HSE06 predicts that InRhTi4 (No. 123) (remark: doubtful: it relaxed to a cell whose proportions differ from the given one's by over 8%) has a formation energy per atom of -0.48 eV per atom.